When Cu2Ge (#129) is calculated with LDA, the electronic density of states near the Fermi level (within about 0.2 eV) is 0.326 states/eV per atom and the total-energy difference E − E_Fm-3m is -117.7 meV atom⁻¹.
We ran SCAN on La4NiPdN4 (Cmmm) and found that its electronic density of states near the Fermi level (within about 0.2 eV) is 0.132 states/eV per atom.
We ran LDA+U on U2O2Cl5 (#65) (remark: doubtful) and found that its electronic density of states near the Fermi level (within about 0.2 eV) is 0.494 states/eV per atom and its spin polarisation of the electronic states near the Fermi level is 100 %.
We ran PBEsol on PdPtNi4B2 (#38) (+1.6% isotropic strain within the (001) plane) and found that its electronic density of states near the Fermi level (within about 0.2 eV) is 0.693 states/eV per atom, its E(ε) − E(0) is 4.879 meV atom⁻¹ and its mean in-plane stress (negative in compression) is 4.721 GPa.
When InGaAs2 (#166) is calculated with r²SCAN-L, the electronic density of states near the Fermi level (within about 0.2 eV) is 0.566 states/eV per atom and the mean carrier speed at the Fermi energy is 7.230 10⁵ m/s.
We ran r²SCAN on Hf2Ti2Al3 (P6/mmm) and found that its electronic density of states near the Fermi level (within about 0.2 eV) is 0.438 states/eV per atom.
When TiAuAl (#194) (+1.5% isotropic strain within the (10-10) plane) is calculated with LDA+SOC, the electronic density of states near the Fermi level (within about 0.2 eV) is 0.976 states/eV per atom.
When Pb2Hg2S3Te (Pmmm) is calculated with TM, the electronic density of states near the Fermi level (within about 0.2 eV) is 0.251 states/eV per atom.